Calculated properties

Formula, Symmetry, System, Method, Remark, Result
rhombohedral ZnInGaO4, R3m, "point defect Sb_Ga, modeled as ordered, q = +2 defects at 1E20/cm³, no phonon scattering by electrons or holes", PBEsol (partly with r2SCAN force constants) + T-matrix and Boltzmann transport, "the same calculation in r2SCAN missed its lab check on dopants that give free carriers; the defect's scattering is probably a little low; the real, disordered material conducts heat much less well", average rate of phonon scattering by defects at 0.5 THz 0.016 ns⁻¹; average rate of phonon scattering by defects at 1 THz 0.24 ns⁻¹; average rate of phonon scattering by defects at 1.5 THz 1.3 ns⁻¹; average rate of phonon scattering by defects at 2 THz 4.7 ns⁻¹; average rate of phonon scattering by defects at 3 THz 38 ns⁻¹; average rate of phonon scattering by defects at 4 THz 58 ns⁻¹
cubic MgO, Fm-3m, "point defect Cu_Mg, 1×10²⁰ cm⁻³ of defects in the -1 charge state, neglecting phonon-carrier scattering", r2SCAN + T-matrix and Boltzmann transport, this method missed its lab check on dopants that give free carriers; the defect's scattering is probably a little low, average rate of phonon scattering by defects at 2 THz 1.3 ns⁻¹; average rate of phonon scattering by defects at 3 THz 180 ns⁻¹; average rate of phonon scattering by defects at 4 THz 52 ns⁻¹; average rate of phonon scattering by defects at 6 THz 29 ns⁻¹; average rate of phonon scattering by defects at 8 THz 69 ns⁻¹; average rate of phonon scattering by defects at 12 THz 100 ns⁻¹
α-Al2O3, R-3c, "point defect Ta_Al, 1×10²⁰ cm⁻³ of defects in the +2 charge state, neglecting phonon-carrier scattering", r2SCAN + T-matrix and Boltzmann transport, this method missed its lab check on dopants that give free carriers; the defect's scattering is probably a little low, average rate of phonon scattering by defects at 2 THz 5.4 ns⁻¹; average rate of phonon scattering by defects at 3 THz 150 ns⁻¹; average rate of phonon scattering by defects at 4 THz 430 ns⁻¹; average rate of phonon scattering by defects at 6 THz 110 ns⁻¹; average rate of phonon scattering by defects at 8 THz 140 ns⁻¹; average rate of phonon scattering by defects at 12 THz 180 ns⁻¹
c-In2O3, -, "point defect Ge_In, In position of site symmetry S6, defect charge +1, defect density 1E20/cm³, electron-phonon scattering not included", r2SCAN + T-matrix and Boltzmann transport, this method missed its lab check on dopants that give free carriers; the defect's scattering is probably a little low, average rate of phonon scattering by defects at 0.5 THz 0.0079 ns⁻¹; average rate of phonon scattering by defects at 1 THz 0.12 ns⁻¹; average rate of phonon scattering by defects at 1.5 THz 0.63 ns⁻¹; average rate of phonon scattering by defects at 2 THz 2.2 ns⁻¹; average rate of phonon scattering by defects at 3 THz 19 ns⁻¹; average rate of phonon scattering by defects at 4 THz 38 ns⁻¹
w-AlN, -, "point defect Ta_Al, 1×10²⁰ cm⁻³ of defects in the +2 charge state, neglecting phonon-carrier scattering", PBEsol (partly with r2SCAN force constants) + T-matrix and Boltzmann transport, the same calculation in r2SCAN missed its lab check on dopants that give free carriers; the defect's scattering is probably a little low, average rate of phonon scattering by defects at 2 THz 11 ns⁻¹; average rate of phonon scattering by defects at 3 THz 290 ns⁻¹; average rate of phonon scattering by defects at 4 THz 400 ns⁻¹; average rate of phonon scattering by defects at 6 THz 98 ns⁻¹; average rate of phonon scattering by defects at 8 THz 100 ns⁻¹; average rate of phonon scattering by defects at 12 THz 120 ns⁻¹
monoclinic Ga2O3, -, "V_O, O site with CN = 4, charge q = 0, n_def = 1×10²⁰ cm⁻³", PBEsol (partly with r2SCAN force constants) + T-matrix and Boltzmann transport, the same calculation in r2SCAN missed its lab check; a lower structure may have been missed; this charge state may not be the stable one, average rate of phonon scattering by defects at 1.5 THz 8.1 ns⁻¹; average rate of phonon scattering by defects at 2 THz 78 ns⁻¹; average rate of phonon scattering by defects at 3 THz 91 ns⁻¹; average rate of phonon scattering by defects at 4 THz 64 ns⁻¹; average rate of phonon scattering by defects at 6 THz 44 ns⁻¹
zincblende InP, -, "point defect Mg_In, 1×10²⁰ cm⁻³ of defects in the -1 charge state, neglecting phonon-carrier scattering", HSE06 (partly with r2SCAN force constants) + T-matrix and Boltzmann transport, the same calculation in r2SCAN missed its lab check on dopants that give free carriers; the defect's scattering is probably a little low; the change in the bonds probably reaches beyond the atoms calculated, average rate of phonon scattering by defects at 0.5 THz 0.038 ns⁻¹; average rate of phonon scattering by defects at 1 THz 0.67 ns⁻¹; average rate of phonon scattering by defects at 1.5 THz 4.7 ns⁻¹; average rate of phonon scattering by defects at 2 THz 21 ns⁻¹; average rate of phonon scattering by defects at 3 THz 80 ns⁻¹
beta-Si3N4, P6_3/m, "point defect P_N, 1×10²⁰ cm⁻³ neutral defects, P relaxed away from the ideal 6h N position", HSE06 (partly with r2SCAN force constants) + T-matrix and Boltzmann transport, the same calculation in r2SCAN missed its lab check; this method makes the pure crystal's conductivity far too high, average rate of phonon scattering by defects at 2 THz 0.40 ns⁻¹; average rate of phonon scattering by defects at 3 THz 6.3 ns⁻¹; average rate of phonon scattering by defects at 4 THz 25 ns⁻¹; average rate of phonon scattering by defects at 6 THz 120 ns⁻¹; average rate of phonon scattering by defects at 8 THz 110 ns⁻¹; average rate of phonon scattering by defects at 12 THz 97 ns⁻¹